Calculated properties

| compound | space group | system | theory | result |
|---|---|---|---|---|
| MgGa2Te3Se | P1 | - | r2SCAN meta-GGA | refractive indices for light polarised (at θ = 71° from z and φ = −61° from x) 2.654; refractive indices for light polarised (at θ = 85° from z and φ = 30° from x) 2.702; refractive indices for light polarised (at θ = 20° from z and φ = 134° from x) 2.766 |
| Mg2PdF8 | C2/m | at 300 K | r2SCAN meta-GGA | lattice thermal conductivity within one 100 nm grain (a) 3.4 W/(m K); lattice thermal conductivity within one 100 nm grain (b) 5.3 W/(m K); lattice thermal conductivity within one 100 nm grain (c) 4.5 W/(m K) |
| ε-Lu2S3 | - | - | r2SCAN meta-GGA | highest polar longitudinal frequency 338 cm-1 |
| NbTi7N8 | Fm-3m | at T = 600 K | r2SCAN meta-GGA | frequency below which heat is carried (50%) 110 cm-1; frequency below which heat is carried (90%) 198 cm-1 |